| Formula | Symmetry | System | Functional | Remark | Result |
|---|---|---|---|---|---|
| Al7As4Sb3 | R3m | neutral As interstitial, 42-atom cell, from the pure elements | MACE-MPA-0 (machine-learned potential) | - | ΔEf 2.27 eV |
| AlGaInAs3 | P3m1 | - | HSE06 | - | theoretical direct band gap 0.827 eV |
| LiSbO2 | P4mm | nanosheet, 1 layer | r²SCAN | doubtful | ionization energy 5.37 eV |
| SnSrO2 (010) | P2_1/m | 6.6 Å film | PBEsol | - | mean nearest-neighbour distance 2.134 Å; film thickness (nucleus to nucleus) 4.343 Å; minimum interatomic distance 2.014 Å |
| Sb2SeTe2 | - | neutral Sb vacancy (next to 6 Te) in a sheet, 35-atom cell | PBEsol | doubtful: the moment doesn't fit the electron count, so bands are partly filled on this k-mesh | net spin magnetic moment per cell 0.777 Bohr magnetons; largest on-site spin moment 0.078 Bohr magnetons |
| Sb4S3Te2Se | Pm | - | r²SCAN | doubtful: it includes the strain energy of another functional's geometry | formation energy -0.22 eV atom⁻¹ |
| Pd3RbKTe4 | Fdd2 | - | MACE-MPA-0 (machine-learned potential) | - | highest Gamma-point phonon wavenumber of the calculated cell 184.7 cm^-1; ΔE_mix vs. Fddd Rb2Pd3Te4 and Fddd K2Pd3Te4 1.190 meV atom⁻¹ |
| Ti6BSi2 | P-62m | neutral Ti vacancy (14-fold site), 27-atom cell, from the pure elements | PBE | - | ΔEf 3.72 eV |
| Al9Nb2Ti | C2/m | neutral Nb vacancy, 36-atom cell, from the pure elements | PBEsol | - | ΔEf 2.67 eV |
| Sn3AlWTi | Cc | - | PBEsol | - | density 8.478 g/cm³; mean nearest-neighbour distance 2.753 Å; unit-cell parameter a 9.418 Å; unit-cell parameter b 5.518 Å; length of lattice vector c 10.29 Å; β (conventional cell) 115.8 degrees |
| Fe3Ni2 | Fmmm | (010) surface, 3.8 Å film | PBEsol | - | surface energy γ 2.61 J/m2 |
| Zn2CdS3 | R3 | P-for-S substitution (site 4 of 4), 1 in 12 | PBE | - | ΔE_sub 2.29 eV |
| BeGeAs2 (11-20) | R3m | 7.6 Å film | SCAN | doubtful: it includes the strain energy of another functional's geometry | surface energy γ 0.84 J/m2 |
| AlGa5In2N8 | Pm | neutral Ga interstitial, 32-atom cell | PBE | - | max. displacement of host atoms 0.870 Å |
| T2-Al2MgC2 (10-11) | - | 10.5 Å film | r²SCAN | - | conduction band minimum below the vacuum level 1.77 eV |
| TiHfS4 (010) | Pc | 11.9 Å film | PBEsol | - | ionization energy 5.78 eV |